Calculated properties

formula, space group, functional, energy of formation [eV per atom]
ScMoF6, No. 225, r2SCAN+U, -3.53
PbMn(BO3)2, No. 148, r2SCAN+U, -2.12